crystal & symmetry & system & theory & ground-state Bader charge of Sn [e] & Δq_Bader(Sn) relative to the pristine bulk [e] \\
\hline
α-SnO & P4/nmm, no. 129 & indium-on-tin substitution (InSn), charge -1, atom: Sn with 4 O at 2.18 to 2.26 Å, 3.6 Å from the defect & r2SCAN & 1.31 & -0.01 \\
rutile SnO2 & - & molybdenum-on-tin substitution (MoSn), charge +2, atom: Sn with 6 O at 2.02 to 2.18 Å, 3.2 Å from the defect & r2SCAN & 2.57 & -0.01 \\